DFT results

Within HSE, ruthenium replacing titanium (Ru(Ti)) in rutile (TiO₂) (N↑ − N↓ equivalent to 3 μB at q = +1 and 2 μB at q = 0, higher-lying local minimum at q = +1) (remark: depends on the cell's size; such values missed their lab check) is found to have a reorganization energy in charge state +1, from the optimized geometry of charge state 0 of 0.84 eV, a Huang–Rhys factor in charge state +1, starting from the geometry of charge state 0 of 21, an effective phonon energy at charge +1, +1/0 configuration coordinate of 33 meV, a reorganization energy in charge state 0, from the optimized geometry of charge state +1 of 0.86 eV, a Huang–Rhys factor in charge state 0, starting from the geometry of charge state +1 of 21 and an effective phonon energy at charge 0, +1/0 configuration coordinate of 32 meV.
Within rev-vdW-DF2//r2SCAN+rVV10, the reaction 1/2 Br2(g) → Br(surface) on bare ZrN(100) following bromine adsorption, 14.3 × 10¹⁴ cm⁻² Br added (0.84 nm² surface cell) (remark: not checked against measurements; a rebuilt layer, which a real surface needn't reach; its electronic state is in doubt) is found to have an average ΔE of reaction over the coverage range from zero to the present coverage of -1.69 eV and an incremental reaction energy, averaged from 9.5 per nm² up to this coverage of -0.81 eV.
Within r2SCAN+rVV10, a Cl atom (in ClMoO2; bonded to Mo) of the adsorbed product of the step MoO2Cl2 → MoO2Cl* + Cl* on W(110), with half a layer of O in threefold hollows (2×1) (coverage 0.88 per nm²) (remark: the product may have lower forms) is found to have a bond distance R(Cl–Mo) of 2.28 angstrom and a perpendicular height above the outermost heavy atom of the adsorbate-free substrate of 3.0 angstrom.
the aqueous-phase hydrolysis of the Si-O linkage by water in the SiH(GeH₃)₂-OH cluster representing SiGe (associative route in pure H₂O, 3 explicit waters in addition to the reactants) was studied in LC-ωPBE-D3(BJ)/SMD//B3LYP-D4 (remark: this method missed its lab check), where its Gibbs energy of activation at 25 °C taken as the largest increase from the reactants or any preceding minimum equals 96.3 kJ mol⁻¹ and its log10 of the Eyring rate constant per bond (s⁻¹) in pure water at 25 °C equals -4.1.